First-principles data

TASK gives an O vacancy close to the o-Hf0.5Zr0.5O2(100)/a-SiO2 heterointerface (5.9 Å deep in the o-phase Hf0.5Zr0.5O2, relative to interface 1) (remark: one site in one model; the same calculation in HSE06 missed its lab check) a position of the +2/+1 level above the valence-band top of orthorhombic Hf0.5Zr0.5O2 of 3.18 eV, a position of the +1/0 level above the valence-band top of orthorhombic Hf0.5Zr0.5O2 of 3.70 eV, a position of the 0/-1 level above the valence-band top of orthorhombic Hf0.5Zr0.5O2 of 4.63 eV and a position of the -1/-2 level above the valence-band top of orthorhombic Hf0.5Zr0.5O2 of 4.66 eV.
LC-ωPBE-D3(BJ)/SMD//B3LYP-D4 predicts that the aqueous-phase reaction between H2O2 and Al(OH)2(PH2)(H2O) forming H2O and Al(OH)2(OPH2)(H2O) (1 M undissociated species in pure water, implicit solvent only) (remark: checked against only a few measurements) has a ΔG_rxn at 25 °C of -405.0 kJ mol⁻¹.
HSE06 hybrid DFT gives the complex formed by oxygen-site nitrogen and hafnium-site silicon in HfZrO4 (hafnium zirconate) (space group Pc, monoclinic) (polar orthorhombic phase, Hf and Zr in alternate (001) planes, charge +2, spin 1/2, on the O site with 2 Hf and 2 Zr at a mean 2.19 Å, about C1 symmetry, nucleus: N with 1 O at 1.36 Å, 1 Si at 1.81 Å and 1 Zr at 2.39 Å, part of the defect and with the most spin) (remark: the sign means little, as η is near 1) a ¹⁴N NQCC of 4.87 MHz and an EFG asymmetry (Vxx − Vyy)/Vzz of 0.92.
r2SCAN meta-GGA predicts that the complex formed by a silicon-on-nitrogen antisite and an interstitial hydrogen atom in beta-trisilicon tetranitride (at the N site with 3 Si neighbors (average distance 1.74 Å), spin moment 1 μB in the +1 charge state and 0 μB in the 0 charge state) (remark: one charge is never the lowest (negative U)) has a mass-weighted lattice relaxation ΔQ between the +1 and 0 charge states of 2.55 amu^½ Å and a maximum ionic displacement between the +1 and 0 charge states of 0.35 Å.
PBE0-D3(BJ)/SMD//B3LYP-D4 predicts that the aqueous cleavage of the Ga-O bond of Ga(OH)2(H2O)-OSi(OH)3 (a cluster model of a silicate of Ga) by H3PO4 (3 further explicit waters, etchant at 1 mol/L, a path on which the metal first binds the new group) (remark: this method missed its lab check; the metal has fewer neighbors than in many solids, so may react far more easily than its film; the metal may hold too few waters; ωB97M-V's barriers on metals are below measured ones; forms with a further bridge, which can be much lower, were left out) has a Gibbs free energy of activation ΔG‡ at 25 °C for the greatest climb from the reactants or any previously reached minimum of 22.4 kJ mol⁻¹ and a base-10 logarithm of the per-bond Eyring rate in s⁻¹ at 25 °C and an etchant concentration of 1 mol L⁻¹ of 8.9.
ωB97M-V/SMD//B3LYP-D4 with no outer waters gives the aqueous equilibrium [Au(C2H4O2)(OH)(H2O)2]²⁺ + C2H3O2⁻ ⇌ [Au(C2H3O2)2(H2O)2]⁺ + H2O (ligand, in any protonation state: acetate) (remark: this method missed its lab check; the method's mean absolute error on like measurements is 9.3 log units) a log10 of the association constant at 25 °C of 18.7 and a standard reaction free energy ΔG° at 25 °C of -106.8 kJ mol⁻¹.
harmonic transition-state theory on RPBE//rev-vdW-DF2 predicts that the reaction Ir(C2H4)2(acac)* → Ir(C2H4)(acac)* + C2H4* on Ir(211) precovered with 1.6 acac per nm² (1.82 nm² cell, acac: acetylacetonate) (remark: the layer has a lower arrangement that the search missed; the barrier may be too high, as the path starts above the reactants' lowest state; the layer rearranges into a higher form than its reference, and a lower one may exist; the search may have missed a lower arrangement of the layer; DFT didn't follow the whole path; may be too fast, as any rise to the separated fragments isn't counted) has a common logarithm of the reaction probability per surface collision from the gas phase at 300 °C, layer blocking not included of -13.1.
rev-vdW-DF2 predicts that additional O adatom on Mo(321) already carrying 13.2 O atoms/nm² (simulation cell of 1.67 nm² in the surface plane) (remark: this method missed its lab check on clean surfaces; the layer rearranges into a lower form than its reference; the clean surface's cell may differ in width) has a ΔE_ads relative to the clean surface (positive = weaker adsorption) of -0.07 eV.